Computed values

According to TASK, B on C's site near the interface of SiO2 on 4H-SiC(11-20) (2.2 Å into the 4H-SiC from interface 1) (remark: one site in one model; includes a wider rearrangement of the stack; the same calculation in HSE06 missed its lab check) has an Et − Ev (+1/-1), 4H-SiC of 0.80 eV.